rock salt NaF, (111) in-plane biaxial strain of +3%, no out-of-plane cell relaxation by PBEsol+D3 → strain energy E_s 7.292 meV atom⁻¹, average of the two in-plane principal stresses (tension taken as positive) 2.904 GPa
Ag2HgSnS3Se [Cm], +1% uniaxial strain along [010] by BEEF-vdW → strain energy E_s 0.285 meV atom⁻¹, uniaxial tensile stress (negative in compression) 0.350 GPa
ordered Cd0.5Zn0.5S0.75Te0.25 [R3m], ε_biax = -1% in the (0001) plane by Stillinger-Weber (force field) → strain energy E_s 2.650 meV atom⁻¹, average of the two in-plane principal stresses (tension taken as positive) -1.754 GPa
AuMoZr2 [P4/mmm], +0.75% [100]/[001] shear strain by PET-MAD-S 1.6 (machine-learned potential) → strain energy E_s 0.214 meV atom⁻¹, shear stress 0.402 GPa
Mg2BaSeS2 [Immm], -3% uniaxial deformation along [001] by optB88-vdW → strain energy E_s 6.245 meV atom⁻¹, uniaxial tensile stress (negative in compression) -2.717 GPa
MgO2 [Pa-3], +1.5% uniaxial strain along [001] by MACE-MPA-0 (machine-learned potential) → strain energy E_s 1.010 meV atom⁻¹, uniaxial tensile stress (negative in compression) 2.196 GPa
Cd2PbSeTe2 [Cm], -1.5% uniaxial deformation along [010] by PET-OMAD-S (machine-learned potential) → strain energy E_s 0.782 meV atom⁻¹, uniaxial tensile stress (negative in compression) -0.471 GPa
SnSb2Te4 [R-3m], under uniaxial strain of -1.5% in the [1-100] direction, other dimensions fixed by r²SCAN+rVV10 → strain energy E_s 1.826 meV atom⁻¹, uniaxial tensile stress (negative in compression) -1.217 GPa